{"formula": "enargite-type Cu3PSe4", "case": "Te replacing P (TeP), 1 in 4", "xc": "OFR2", "remark": "doubtful: it includes the strain energy of another functional's geometry", "substitution energy E_sub [eV]": 1.12}
{"formula": "trigonal SnPbK2As2", "sg": "No. 156", "case": "(11-20) facet, 4.2 Å film", "xc": "TM", "CBM depth below vacuum [eV]": 2.51}
{"formula": "tetragonal In2Cu4TiSc", "sg": "No. 123", "xc": "r²SCAN", "a-axis lattice constant [Å]": 4.448, "c-axis length [Å]": 6.248}
{"formula": "monoclinic ordered InP0.5As0.375Sb0.125", "sg": "No. 8", "case": "Cd replacing In (CdIn) (site 7 of 8), 1 in 16", "xc": "r²SCAN", "a-axis lattice constant [Å]": 28.25, "unit cell dimension b [Å]": 4.243, "c-axis length [Å]": 7.445, "average of the 4 shortest interatomic distances from the doping site [Å]": 2.631, "change in average atomic volume [%]": -0.332}
{"formula": "tetragonal ordered Sc0.5Al0.5N", "sg": "No. 129", "case": "(101) facet, 11.5 Å film", "xc": "optB88-vdW", "ionization potential (IP) [eV]": 3.37}
{"formula": "B2 AlCo", "case": "Mn replacing Al (MnAl), 3.12% Mn", "xc": "r²SCAN", "D(E) averaged from about 0.4 eV below to about 0.4 eV above EF [states/eV per atom]": 0.342, "spin polarization near EF [%]": 17.42, "cell spin magnetic moment [μB]": 6.411, "largest local spin magnetic moment μ_spin [μB]": 3.456}
{"formula": "TaAu5", "sg": "C2/m", "case": "(110) surface, 11.1 Å film", "xc": "SCAN+rVV10", "remark": "doubtful: it includes the strain energy of another functional's geometry", "surface energy γ [J/m2]": 1.56}
{"formula": "monoclinic Co2Ir3Ru2", "sg": "No. 12", "xc": "PBEsol", "D(E) averaged from about 0.2 eV below to about 0.2 eV above EF [states/eV per atom]": 1.183, "spin polarization near EF [%]": -0.22, "Voigt–Reuss–Hill shear modulus [GPa]": 197.0, "VRH Young's modulus [GPa]": 487.6, "largest local spin magnetic moment μ_spin [μB]": 1.053, "Voigt-Reuss-Hill Poisson ratio ν_VRH": 0.238}
{"formula": "ScOCl", "case": "Br replacing Cl (BrCl) in a sheet, 1 in 8", "xc": "PET-OMat-S+D3(BJ) (machine-learned potential)", "substitution energy E_sub [eV]": 0.53}
{"formula": "rhombohedral NiTaSi", "sg": "No. 166", "case": "Zn replacing Si (ZnSi), 1 in 8", "xc": "rev-vdW-DF2", "remark": "doubtful: it includes the strain energy of another functional's geometry", "substitution energy E_sub [eV]": 0.88}
{"formula": "hexagonal Cu3Ta4", "sg": "No. 191", "case": "neutral vacancy on the Ta sublattice (VTa) (14-fold site), 28-atom cell, Cu-rich", "xc": "PET-OMAD-S (machine-learned potential)", "energy of formation [eV]": 2.16}
{"formula": "tetragonal Al5Pd2Zr", "sg": "No. 139", "case": "(100) facet, 10.2 Å film", "xc": "PBEsol", "surface energy γ [J/m2]": 1.76}
{"formula": "monoclinic Cu2SiSe3", "sg": "No. 9", "case": "(010) facet, 17.4 Å film", "xc": "TASK", "CBM depth below vacuum [eV]": 4.44}
{"formula": "monoclinic ordered Cd0.5Hg0.5Te", "sg": "No. 14", "case": "neutral vacancy on the Cd sublattice (VCd), 32-atom cell, from the pure elements", "xc": "HSE06+D3(BJ)", "remark": "doubtful: it includes the strain energy of another functional's geometry", "energy of formation [eV]": 2.67}
{"formula": "tetragonal InZrTe", "sg": "No. 139", "case": "(100) facet, 6.0 Å film", "xc": "r2SCAN+SOC", "remark": "doubtful: it includes the strain energy of another functional's geometry", "surface energy γ [J/m2]": 1.03}
{"formula": "Fe3Sn", "sg": "Pm-3m", "case": "(111) surface, 8.6 Å film", "xc": "PET-OMat-S (machine-learned potential)", "surface energy γ [J/m2]": 1.19}